Q: What does r²SCAN give for CaLaAl₂Si₂ in #164?
A: The resistivity ρ at 300 K is 57.1 micro-ohm cm.

Task: estimate the GGA-PBEsol result for NbMoSi4 in C2/m.
Answer: resistivity ρ at 300 K 16.7 micro-ohm cm

Q: What does r²SCAN give for MgZnAl in #63?
A: The resistivity ρ at 300 K is 9.1 micro-ohm cm.

Task: estimate the r²SCAN result for ScTiRu in #189 (remark: doubtful).
Answer: resistivity ρ at 300 K 251.8 micro-ohm cm

Task: estimate the GGA-PBEsol result for Y₃RhGa₃Si₂ in #189.
Answer: resistivity ρ at 300 K 33.1 micro-ohm cm

Task: estimate the GGA-PBEsol result for Sr₂YS₃ in #164.
Answer: resistivity ρ at 300 K 33.8 micro-ohm cm

Q: What does GGA-PBEsol give for HfTi₃Pd₂ in #99?
A: The resistivity ρ at 300 K is 20.6 micro-ohm cm.

Q: What does r²SCAN give for VMo3 in Fm-3m (remark: doubtful: two programs disagree under PBEsol)?
A: The resistivity ρ at 300 K is 4.9 micro-ohm cm.

Task: estimate the r²SCAN result for YRhAuAg in Pmmm.
Answer: resistivity ρ at 300 K 7.2 micro-ohm cm

Task: estimate the GGA-PBEsol result for BaAg₂Al₃ in #191.
Answer: resistivity ρ at 300 K 16.6 micro-ohm cm

Q: What does r²SCAN give for marcasite-type NiSb₂?
A: The resistivity ρ at 300 K is 13.6 micro-ohm cm.

Task: estimate the r²SCAN result for WMoSi₂ in #99.
Answer: resistivity ρ at 300 K 19.9 micro-ohm cm

Task: estimate the r²SCAN result for PdIrGe₂ in #26.
Answer: resistivity ρ at 300 K 24.3 micro-ohm cm

Q: What does GGA-PBEsol give for MoP in P-6m2 (+0.5% biaxial strain in the (0001) plane)?
A: The resistivity ρ at 300 K is 10.4 micro-ohm cm.

Task: estimate the r²SCAN result for NbVW₂ in #123.
Answer: resistivity ρ at 300 K 7.1 micro-ohm cm

Q: What does GGA-PBEsol give for Sr₄SnP in #123?
A: The resistivity ρ at 300 K is 37.8 micro-ohm cm.